Calculations on Ba1 F6 Pb2 in C2/m, no. 12 with r²SCAN yield a ΔE(VB1–VB2) of 0.24 eV.

Calculations on Ca1 F8 Li2 Np1 in C2, no. 5 with r²SCAN yield a m*_DOS (electrons) of 32 m₀, a Nc at 300 K of 4.5e+21 per cm³, an energy offset of the next same-spin conduction band of 0.16 eV, a valence-band density-of-states effective mass of 32 m₀, a Nv at 300 K of 4.6e+21 per cm³ and a valence-band separation Ev1 − Ev2 within the VBM spin channel of 0.05 eV.